## MgHfN2 (R-3m)
r2SCAN results
electronic part of the relative permittivity (εel): 7.18
minimum optical phonon frequency at q = 0: 156 1/cm
maximum phonon frequency ω_max at Γ (with NAC): 675 1/cm

## double perovskite Sr₂ScSbO₆ (P2₁/c)
HSE06 results
electronic part of the relative permittivity (εel): 3.71
minimum optical phonon frequency at q = 0: 76 1/cm
maximum phonon frequency ω_max at Γ (with NAC): 789 1/cm

## Ca₃MgO₄ (Cmmm)
r2SCAN results
electronic part of the relative permittivity (εel): 3.48
minimum optical phonon frequency at q = 0: 135 1/cm
maximum phonon frequency ω_max at Γ (with NAC): 608 1/cm

## Zr₃TiO₈ (I-42m)
r2SCAN results
electronic part of the relative permittivity (εel): 5.25
minimum optical phonon frequency at q = 0: 103 1/cm
maximum phonon frequency ω_max at Γ (with NAC): 799 1/cm

## Ho₂TeS₂ (Immm)
r2SCAN results
electronic part of the relative permittivity (εel): 6.21
minimum optical phonon frequency at q = 0: 39 1/cm
maximum phonon frequency ω_max at Γ (with NAC): 341 1/cm

## Sr₂Al₂O₅ (Ima2)
r2SCAN results
electronic part of the relative permittivity (εel): 3.29
minimum optical phonon frequency at q = 0: 116 1/cm
maximum phonon frequency ω_max at Γ (with NAC): 899 1/cm

## Hf₃ZrO₈ (P-1)
r2SCAN results
electronic part of the relative permittivity (εel): 4.62
minimum optical phonon frequency at q = 0: 88 1/cm
maximum phonon frequency ω_max at Γ (with NAC): 804 1/cm

## zircon-type yttrium arsenate (I4₁/amd)
HSE06 results
electronic part of the relative permittivity (εel): 3.19
minimum optical phonon frequency at q = 0: 103 1/cm
maximum phonon frequency ω_max at Γ (with NAC): 954 1/cm

## Ho₃ScO₆ (R-3)
HSE06 results
electronic part of the relative permittivity (εel): 3.65
minimum optical phonon frequency at q = 0: 88 1/cm
maximum phonon frequency ω_max at Γ (with NAC): 651 1/cm

## Ga₂SnO₄ (Ama2)
r2SCAN results
electronic part of the relative permittivity (εel): 3.93
minimum optical phonon frequency at q = 0: 47 1/cm
maximum phonon frequency ω_max at Γ (with NAC): 825 1/cm

## Dy₃CrO₆ (R-3)
HSE06, on the structure from r2SCAN results
electronic part of the relative permittivity (εel): 3.87

## Hf₃SiO₈ (I-42m)
HSE06 results
electronic part of the relative permittivity (εel): 4.13
minimum optical phonon frequency at q = 0: 84 1/cm
maximum phonon frequency ω_max at Γ (with NAC): 935 1/cm

## IrSi7O16 (C2)
HSE06, on the structure from r2SCAN results
electronic part of the relative permittivity (εel): 2.41

## Y2ZrO5 (Pnma)
r2SCAN results
electronic part of the relative permittivity (εel): 4.67
minimum optical phonon frequency at q = 0: 76 1/cm
maximum phonon frequency ω_max at Γ (with NAC): 674 1/cm

## Mn₃Al₂Si₃O₁₂ garnet
HSE06, on the structure from r2SCAN+U results
electronic part of the relative permittivity (εel): 3.23

## YVO4 (I41/amd)
HSE06 results
electronic part of the relative permittivity (εel): 3.75
minimum optical phonon frequency at q = 0: 105 1/cm
maximum phonon frequency ω_max at Γ (with NAC): 990 1/cm